DFT results

formula  space group  system  theory  result
monoclinic MgSc2ZrO  P2/m  Se on the O site, sublattice concentration 1/6  rev-vdW-DF2  near-Fermi-level density of states (DOS, window half-width ≈ 0.4 eV) 0.676 states/eV per atom
orthorhombic TaNbNi  Fddd  (100) surface, 5.0-Å-thick slab  r²SCAN  surface energy 2.6 J m⁻²
monoclinic ordered Mo0.5W0.5Ni4  P2/m  -  PET-OMat-S (machine-learned potential)  E_form 0.1 eV/atom
tetragonal ZrNbGe2Sb2  P4mm  neutral Zr on the Ge site, periodic cell with 24 atoms  r²SCAN  average outward displacement of the defect's nearest neighbors 0.063 Å; max. displacement of host atoms 0.113 Å